When an O atom (bonded to 1 In and 3 Zn at 1.83 to 2.43 Å) in low-density non-crystalline InGaZnO₄ (mass density 4.75 g/cm³) (no defects, quench #6) is calculated with LAK on r²SCAN geometries (remark: such values missed their lab check; a learned potential made the glass), the ¹⁷O quadrupole coupling C_Q (eQV_zz/h) is -3.28 MHz.